Calculated properties

Compound  Case  Functional  Remark  Stable charge with the Fermi level at the VBM of amorphous InGaZnO4 [e]  Stable charge with the Fermi level at the CBM of amorphous InGaZnO4 [e]
Zn_Si point defect close to the interface of amorphous SiO₂ on amorphous InGaZnO₄  at a depth of 1.1 Å in amorphous SiO₂ from interface 1, 4-fold coordinated by O  HSE  one site in one model; shallow levels aren't counted; includes a wider rearrangement of the stack  2  -2
an O vacancy with added H near the interface of amorphous HfO2 on amorphous InGaZnO4  6.3 Å into the amorphous InGaZnO4 from interface 1  HISS  one site in one model; shallow levels aren't counted; the passivant doesn't stay bonded at the defect; includes a wider rearrangement of the stack; its depth differs with its charge  3  1
an Al vacancy with added 2 H near the interface of amorphous Al2O3 on amorphous InGaZnO4  1.8 Å into the amorphous Al2O3 from interface 1  HSE  one site in one model; shallow levels aren't counted  1  -1